Computed values

cubic zinc telluride, platinum atom occupying a zinc lattice site (Pt_Zn) by r2SCAN+rVV10 (remark: this charge state isn't settled) => r_min(Pt–Te), charge state q = 0 2.61 Å, off-centre displacement of the Pt atom at charge 0 0.20 Å